Simulation summary

[HSE06] monoclinic ScMoO4F [C2/m]: shortest distance between two atoms = 1.748 Å
[PBEsol] Mn2TiS4 [Cm]: shortest distance between two atoms = 2.214 Å
[HSE06] monoclinic Ca5MgS6 [C2/m]: shortest distance between two atoms = 2.709 Å
[r2SCAN] monoclinic Au6AgIn3 [P2_1/m]: shortest distance between two atoms = 2.742 Å